Task: estimate the HSE06 result for Au replacing Mg (13-fold site) in Mg6CoSn2 (#189) (1 in 18) (remark: doubtful: it includes the strain energy of another functional's geometry).
Answer: substitution energy -0.2 eV

Task: estimate the PBEsol result for In replacing Mo in A15 Mo3Ge (#223) (1 in 24).
Answer: substitution energy 2.8 eV